Calculated properties

| Compound | Space group | System | Theory | Remark | Result |
|---|---|---|---|---|---|
| InAl3As4 | P-43m | N in an interstitial position (N_i), chemically ordered alloy | DFT-HSE06 | - | nearest-neighbour N–Al distance, charge state +1 1.78 angstrom; nearest-neighbour N–As distance, charge state 0 1.83 angstrom; nearest-neighbour N–Al distance, charge state -1 1.79 angstrom; nearest-neighbour N–Al distance, charge state -3 1.86 angstrom |
| Al4Sb3As | P-43m | N incorporated on the Sb sublattice (NSb), chemically ordered alloy | DD-RSH-CAM | this charge state isn't settled | nearest-neighbour N–Al distance, charge state -1 2.00 angstrom; N dopant offset from the lattice site at q = -1 0.03 angstrom |